Calculated properties

Mn$_3$Sn, (10$\bar{1}$0)-oriented film, thickness ≈ 9 Å by GGA-PBEsol (remark: doubtful) -> magnetic moment 0.79 μB/atom